{"formula": "InGa2AlO6", "sg": "Pna21", "xc": "r2SCAN+rVV10", "electron density-of-states effective mass [m_0]": 0.29, "hole density-of-states effective mass [m_0]": 20.57, "minimum interband spacing to the next-higher band over near-edge electron states [eV]": 2.17, "smallest principal value of the conduction-band effective mass tensor [m_0]": 0.29, "energy separation to the next conduction band at the CBM [eV]": 2.43, "effective hole mass mh* along the direction of smallest mass [m_0]": 9.30}
{"formula": "SbO(AsO₄)", "sg": "P2₁2₁2₁", "xc": "r2SCAN+rVV10", "electron density-of-states effective mass [m_0]": 0.43, "hole density-of-states effective mass [m_0]": 12.57, "minimum interband spacing to the next-higher band over near-edge electron states [eV]": 1.69, "smallest principal value of the conduction-band effective mass tensor [m_0]": 0.40, "heaviest principal electron mass [m_0]": 0.48, "absolute CBM offset between spin channels [eV]": 0.00}
{"formula": "gallium trichloride", "sg": "P2₁/c", "xc": "DFT-r2SCAN", "electron density-of-states effective mass [m_0]": 0.69, "hole density-of-states effective mass [m_0]": 8.03, "minimum interband spacing to the next-higher band over near-edge electron states [eV]": 0.24, "smallest principal value of the conduction-band effective mass tensor [m_0]": 0.64, "heaviest principal electron mass [m_0]": 0.79, "absolute CBM offset between spin channels [eV]": 0.00}
{"formula": "GaB₂N₃", "sg": "Cmc2₁", "xc": "a calculation of effective masses (r2SCAN on HSE06's structure, without spin-orbit coupling)", "electron density-of-states effective mass [m_0]": 3.02, "hole density-of-states effective mass [m_0]": 1.51, "average hole effective mass [m_0]": 1.07, "minimum interband spacing to the next-higher band over near-edge electron states [eV]": 0.30, "smallest principal value of the conduction-band effective mass tensor [m_0]": 0.82, "heaviest principal electron mass [m_0]": 7.46}
{"formula": "magnesium zinc gallium selenide Mg₈Zn₃GaSe₁₂", "sg": "Cm", "xc": "r2SCAN, without spin-orbit coupling, at 300 K", "electron density-of-states effective mass [m_0]": 0.48, "hole density-of-states effective mass [m_0]": 2.90}
{"formula": "barium calcium hafnium oxide BaCaHfO₄", "sg": "Cmcm", "xc": "a calculation of effective masses (r2SCAN on HSE06's structure, without spin-orbit coupling)", "electron density-of-states effective mass [m_0]": 1.74, "hole density-of-states effective mass [m_0]": 6.03, "average hole effective mass [m_0]": 2.29, "minimum interband spacing to the next-higher band over near-edge electron states [eV]": 0.03, "smallest principal value of the conduction-band effective mass tensor [m_0]": 0.89, "heaviest principal electron mass [m_0]": 4.11}
{"formula": "K2Pb2O3", "sg": "I213", "xc": "DFT-r2SCAN", "electron density-of-states effective mass [m_0]": 1.92, "hole density-of-states effective mass [m_0]": 0.32, "average effective mass of holes with the r²SCAN functional [m_0]": 0.34, "minimum interband spacing to the next-higher band over near-edge electron states [eV]": 0.03, "smallest principal value of the conduction-band effective mass tensor [m_0]": 0.48, "heaviest principal electron mass [m_0]": 0.48}
{"formula": "Ga(OH)2F", "sg": "P-1", "xc": "DFT-r2SCAN", "electron density-of-states effective mass [m_0]": 0.42, "hole density-of-states effective mass [m_0]": 5.37, "minimum interband spacing to the next-higher band over near-edge electron states [eV]": 2.39, "smallest principal value of the conduction-band effective mass tensor [m_0]": 0.41, "heaviest principal electron mass [m_0]": 0.44, "absolute CBM offset between spin channels [eV]": 0.00}
{"formula": "15R-silicon carbide", "sg": "R3m", "measured": "electron mass = 1 m_e (15R)", "xc": "DFT-r2SCAN", "electron density-of-states effective mass [m_0]": 2.26, "hole density-of-states effective mass [m_0]": 2.07, "minimum interband spacing to the next-higher band over near-edge electron states [eV]": 0.57, "smallest principal value of the conduction-band effective mass tensor [m_0]": 0.34, "heaviest principal electron mass [m_0]": 7.38, "absolute CBM offset between spin channels [eV]": 0.00}
{"formula": "cesium silver niobium sulfide Cs₂AgNbS₄", "sg": "Fddd", "xc": "r2SCAN+rVV10", "electron density-of-states effective mass [m_0]": 5.26, "hole density-of-states effective mass [m_0]": 5.35, "minimum interband spacing to the next-higher band over near-edge electron states [eV]": 0.00, "smallest principal value of the conduction-band effective mass tensor [m_0]": 2.24, "heaviest principal electron mass [m_0]": 6.27, "absolute CBM offset between spin channels [eV]": 0.00}
{"formula": "Sn₃(SO₄)₂(SeO₄)₄", "sg": "P2₁/c", "xc": "r2SCAN+rVV10", "electron density-of-states effective mass [m_0]": 0.55, "hole density-of-states effective mass [m_0]": 12.25, "minimum interband spacing to the next-higher band over near-edge electron states [eV]": 0.44, "smallest principal value of the conduction-band effective mass tensor [m_0]": 0.46, "heaviest principal electron mass [m_0]": 0.74, "absolute CBM offset between spin channels [eV]": 0.00}
{"formula": "calcium stannate", "sg": "Pnma", "xc": "r2SCAN+rVV10", "electron density-of-states effective mass [m_0]": 0.41, "hole density-of-states effective mass [m_0]": 6.42, "minimum interband spacing to the next-higher band over near-edge electron states [eV]": 2.50, "smallest principal value of the conduction-band effective mass tensor [m_0]": 0.39, "heaviest principal electron mass [m_0]": 0.45, "absolute CBM offset between spin channels [eV]": 0.00}